Computed values

At the PET-OMAD-S (machine-learned potential) level, Mg2Si (Fm-3m) (+1% biaxial strain in the (110) plane, other dimensions held) shows a strain energy per atom of 1.708 meV/atom and an average in-plane stress (tensile positive) of 1.285 GPa.